formula  space group  functional  bulk elastic modulus [GPa]
Sn3GeS2Se6  P3m1  MACE-MPA-0+D3(BJ) (machine-learned potential)  31
Zn2Pt2Rh2NbTa  C222  DFT (PBEsol)  241
IrLiK2Br6  P-3m1  PET-OMat-S (machine-learned potential)  11
AlCu2Ag  I4/mmm  MACE-MPA-0 (machine-learned potential)  115
NbCo2Si2  I4/mmm  HSE06 hybrid DFT  232
Rb4SeTe  P4/mmm  DFT (PBEsol)  14
Cu2ZrTi  P4mm  MACE-MPA-0 (machine-learned potential)  119
Rh2YB2  Fddd  PET-OMAD-S (machine-learned potential)  179
CdPtSc  I4mm  PET-OMat-S (machine-learned potential)  98
Ca4AsSe2Cl  I4/mmm  PET-MAD-S 1.6 (machine-learned potential)  44
Zn2Ba4Sb3P  Cm  MACE-MPA-0 (machine-learned potential)  35
NbYN2  R-3m  HSE06 hybrid DFT  252
SnInBr3  C2/m  DFT (PBEsol)  12
ScInCu2O4  P2/m  DFT (PBEsol)  139
NbLaSr2O6  C2/m  DFT (PBEsol)  131
B2 PdLu  -  DFT (PBEsol)  113